| Formula | Case | Functional | Remark | Bond length d(O-Si) [angstrom] | O–Si bond length to the adsorbate [angstrom] | Length of the hydrogen bond accepted from oxygen, measured between H and the acceptor [angstrom] |
|---|---|---|---|---|---|---|
| amorphous SiO2 with 4.1 OH per nm² | surface O atom (bonded to Si, and to Si of the adsorbate; accepting an H bond from O; 1.1 Å below the adsorbate-free surface's top heavy atom) beside reacted SiCl2 (inserted into a surface Si-O bond), coverage 0.69 per nm² | r2SCAN+rVV10 | one small patch, and a learned potential made the glass; the surface is metastable, as it has a lower form; other products may be lower | 1.63 | 1.64 | 2.08 |